Simulation summary

SbAs3O2S4 (Cm, no. 8) | MACE-MPA-0+D3(BJ) (machine-learned potential) | formation enthalpy: -0.52 eV per atom